Simulation summary

When the reaction N2(g) → N2* (addition to dangling bonds; one N atom bonds to each site) at the two atoms of one dimer (bare Si and bare Si) on otherwise H-passivated 3C-SiC(001)-2×1 (surface cell area 1.52 nm²) is calculated with r2SCAN+rVV10, the length of the shorter of the two newly formed N–Si bonds in the product is 1.98 Å and the longer of the two new N-Si bond distances in the product is 2.00 Å.